H diffusion along the Σ11 (113)[1-10] symmetric tilt grain boundary in fcc Ir was studied in RPBE (remark: the same calculation in r2SCAN missed its lab check), where its solute segregation energy from the preferred site in bulk iridium (negative for binding) equals -0.39 eV.